DFT results

Within r2SCAN, triclinic Al$_{2}$CuSSe$_{3}$ (P1, No. 1) is found to have a states at the Fermi level per eV per atom of its element (Cu 3d) of 0.62, a states at the Fermi level per eV per atom of its element (Al 3p) of 0.023, a states at the Fermi level per eV per atom of its element (Se 4p) of 0.37 and a states at the Fermi level per eV per atom of its element (S 3p) of 0.22.
Within r2SCAN, SrScAu (P4/nmm) is found to have a states at the Fermi level per eV per atom of its element (Sr 4d) of 1.01, a states at the Fermi level per eV per atom of its element (Sc 3d) of 1.52 and a states at the Fermi level per eV per atom of its element (Au 5d) of 0.072.
rhombohedral B$_{6}$Co$_{12}$Ho (R-3m, No. 166) was studied in r2SCAN, where its states at the Fermi level per eV per atom of its element (Ho 5d) equals 0.26, its states at the Fermi level per eV per atom of its element (Co 3d) equals 0.75 and its states at the Fermi level per eV per atom of its element (B 2p) equals 0.16.
Within r2SCAN, orthorhombic AgCuSe$_{4}$Sn (Imma, No. 74) is found to have a states at the Fermi level per eV per atom of its element (Ag 4d) of 0.18, a states at the Fermi level per eV per atom of its element (Cu 3d) of 0.55, a states at the Fermi level per eV per atom of its element (Sn 5s) of 0.019, a states at the Fermi level per eV per atom of its element (Sn 5p) of 0.032 and a states at the Fermi level per eV per atom of its element (Se 4p) of 0.58.